Simulation summary

Formula; Symmetry; Theory; Strong optical absorption onset E_onset at 10 μm⁻¹ [eV]; R(589 nm) [%]; Refractive index at 589 nm; Imaginary part of the refractive index at 589 nm; Refractive index at 193 nm; Imaginary part of the refractive index at 193 nm
Al5H9; I4mm; DD-RSH-CAM; 4.407; 10.25; 1.942; 0.000; 1.792; 1.133